Calculated properties

compound & space group & case & functional & remark & result & experiment \\
\hline
MgNb2Co3Sb3 & Imm2 & - & hybrid DFT (HSE06) & - & calculated band gap 1.23 eV & - \\
Ir1 Mn1 Sn1 & Cmcm, orthorhombic & - & DFT (r2SCAN) & - & net magnetic moment 0.00 μB per atom & - \\
Fe3Ni & P4/mmm & (111) surface & DFT (r2SCAN) & - & surface energy 2.32 J/m² & - \\
Au1 La2 Si3 & P-6m2, hexagonal & spin-orbit: if heavy & Eliashberg theory (on r²SCAN's linear response, with PBEsol's spin-orbit correction) & - & coherence length without defects in r2SCAN, with any correction for spin-orbit coupling 86 nm; spread of the superconducting gap over the Fermi surface in r2SCAN, with any correction for spin-orbit coupling 71 %; product of λ and the phonons' mean square energy in r2SCAN, with any correction for spin-orbit coupling 416 meV² & - \\
Al1 N4 Ta1 Zn2 & Pc, monoclinic & - & DFT (r2SCAN) & - & lattice thermal conductivity in its best direction at 300 K by the Boltzmann equation in r2SCAN 40.13 W/(m K) & - \\
In1 K1 O1 S1 & I212121, orthorhombic & - & DFT (r2SCAN) & - & net magnetic moment 0.00 μB per atom & - \\
HfVO3 & R-3 & - & r²SCAN+U & - & formation energy -3.13 eV per atom & - \\
Be1 La2 O4 & Pnma, orthorhombic & (210)-oriented surface & DFT (r2SCAN) & - & surface energy 0.67 J/m² & - \\
Ca3Ta4N8 & R-3m & - & DFT (r2SCAN) & - & calculated band gap 0.00 eV & - \\
LiMg6Ga3 & P63mc & - & DFT (r2SCAN) & - & volume 20.1 Å³ per atom & - \\
Cd1 Ga3 P5 Sn1 & P1, triclinic & - & r²SCAN+rVV10 & - & shear modulus 45 GPa; Young's modulus 114 GPa & - \\
Hf2 Ni1 & Fd-3m, cubic & - & DFT (r2SCAN) & - & bulk modulus 129 GPa & - \\
Ac4 C1 I1 Ir1 Se1 & C2/m, monoclinic & - & DFT (r2SCAN) & - & formation energy -1.17 eV per atom & - \\
Cu1 Na2 O4 Ti1 & P-1, triclinic & - & r²SCANh & - & volume 10.5 Å³ per atom & - \\
Fe2 Ga3 N5 & I-4m2, tetragonal & temperature: 300, mass of: Fe, mass: 140.0 & Boltzmann equation in r²SCAN, with Fe's mass set to 140 & without scattering by spins & mean lattice thermal conductivity at 300 K by the Boltzmann equation in r2SCAN, with one element's mass changed 68.46 W/(m K); lattice thermal conductivity in its best direction at 300 K by the Boltzmann equation in r2SCAN, with one element's mass changed 77.83 W/(m K); lattice thermal conductivity in its worst direction at 300 K by the Boltzmann equation in r2SCAN, with one element's mass changed 49.74 W/(m K); ratio of the best direction's lattice thermal conductivity to the worst's at 300 K by the Boltzmann equation in r2SCAN, with one element's mass changed 1.56; mean lattice thermal conductivity with one isotope of each element at 300 K by the Boltzmann equation in r2SCAN, with one element's mass changed 75.61 W/(m K); lattice thermal conductivity along a at 300 K by the Boltzmann equation in r2SCAN, with one element's mass changed 77.83 W/(m K) & - \\
Ca1 Dy16 Hf1 S20 Se7 & Cm, monoclinic & - & DFT (r2SCAN) & 4f moments left out & net magnetic moment 0.00 μB per atom & - \\
Cu2 O8 Pd3 & P-1, triclinic & - & r²SCAN+U & - & calculated band gap 1.37 eV & - \\
Al4 Mg1 S7 & F-43m, cubic & - & DFT (r2SCAN) & - & net magnetic moment 0.00 μB per atom & - \\
SiO2 & Cc & (021) surface & DFT (PBEsol) & may be polar & surface energy 1.85 J/m² & SiO2 (phase not stated): mean surface energy = 0.3 J/m² \\
Ba4As3 & I-43d & - & DFT-LDA & - & formation energy -1.12 eV per atom & - \\
Ag2ZnGeTe4 & I-4 & temperature: 900, bands: hse06, carriers: holes, doping: 19 & strained cells' levels (r²SCAN, without spin-orbit coupling) & - & holes' deformation potential 2.9 eV & - \\
C4 Hf3 Zr1 & Pm-3m, cubic & - & linear response in r²SCAN & - & electron-phonon coupling λ in r2SCAN 0.19 & - \\
Mn1 S2 Zn1 & P-4m2, tetragonal & temperature: 300 & Boltzmann equation in the hybrid HSE06 & without scattering by spins & mean lattice thermal conductivity at 300 K by the Boltzmann equation in HSE06 24.40 W/(m K); lattice thermal conductivity in HSE06 at 300 K in the worst direction 24.0 W/(m K); ratio of the best direction's lattice thermal conductivity to the worst's at 300 K by the Boltzmann equation in HSE06 1.02 & - \\
DyGaAl & P63/mmc & (11-20) surface & DFT (r2SCAN) & - & surface energy 1.28 J/m² & - \\